Simulation summary

We ran r2SCAN+rVV10 on neutral V_Ge (site 4 of 6) in ordered Sn0.25Ge0.75 [R3m] (32-atom supercell, Ge-rich conditions) and found that its energy of formation is 2.6 eV.
When neutral V_P in YCo2P2 [P-3m1] (30-atom supercell, elemental reference states) is calculated with r2SCAN meta-GGA, the energy of formation is 4.5 eV.
When neutral V_W (site 3 of 4) in ordered WS0.25Te1.75 [Pm] (24-atom supercell, elemental reference states) is calculated with HSE06 hybrid DFT (remark: doubtful: it includes the strain energy of another functional's geometry), the energy of formation is 3.1 eV.
When neutral V_Si (next to 1 Ge, 4 Mo, 4 Si and 1 W) in WMoGeSi3 [P4/mmm] (48-atom supercell, elemental reference states) is calculated with optPBE-vdW (remark: doubtful: it includes the strain energy of another functional's geometry), the energy of formation is 2.1 eV.
When a neutral Sc vacancy in Sc2WBiO8 [Cmmm] (24-atom cell, from the pure elements) is calculated with r2SCAN+SOC, the energy of formation is 13.2 eV.
We ran PET-OMAD-S (machine-learned potential) on neutral As_Al (next to 2 As and 2 Sb) in In4Al4As3Sb5 [Fmm2] (32-atom supercell, elemental reference states) and found that its energy of formation is 1.4 eV.
When neutral V_P (site 1 of 4) in Ga6AlN3P4 [R3m] (42-atom supercell, elemental reference states) is calculated with PET-OMAD-S+D3(BJ) (machine-learned potential), the energy of formation is 1.5 eV.
We ran HSE06 hybrid DFT on neutral Ga_Pt (site 1 of 3) in Ca2Pt4Zn3Ga [P-4m2] (30-atom supercell, elemental reference states) (remark: doubtful: it includes the strain energy of another functional's geometry) and found that its energy of formation is 1.4 eV.
When a neutral In vacancy in In2CuMnS4 [I-42m] (32-atom cell, from the pure elements) is calculated with PET-OMat-S (machine-learned potential), the energy of formation is -0.8 eV.
We ran MACE-MPA-0 (machine-learned potential) on neutral Vac_N (next to 3 Hf and 3 V) in HfZr2V2N5 [R-3m] (40-atom supercell, elemental reference states) and found that its energy of formation is 2.5 eV.
We ran r2SCAN meta-GGA on neutral Ca_Sn (13-fold site) in Ca2Au3Sn2 [C2/m] (42-atom supercell, elemental reference states) and found that its energy of formation is -0.6 eV.
We ran r2SCAN+SOC on a neutral Pd vacancy in SrPdTe [P63/mmc] (24-atom cell, from the pure elements) (remark: doubtful: it includes the strain energy of another functional's geometry) and found that its energy of formation is 0.0 eV.
We ran r2SCAN+D3(BJ)-ATM+SOC on a neutral Mo vacancy in Nb4MoCN4 [P3m1] (40-atom cell, from the pure elements) (remark: doubtful: it includes the strain energy of another functional's geometry) and found that its energy of formation is 5.2 eV.
We ran r2SCAN meta-GGA on a neutral Ar interstitial in Ba2CuSi2O7 [C2/c] (24-atom cell, from the pure elements) (remark: doubtful: two programs disagree under PBEsol) and found that its energy of formation is 2.1 eV.
We ran r2SCAN+SOC on neutral V_Cd in CdZn2Se2Te [P3m1] (24-atom supercell, elemental reference states) (remark: doubtful: it includes the strain energy of another functional's geometry) and found that its energy of formation is 3.0 eV.
When a neutral Zn-on-Si antisite in Nb4ZnSi [P4/mcc] (24-atom cell, from the pure elements) is calculated with r2SCAN+D3(BJ), the energy of formation is 2.0 eV.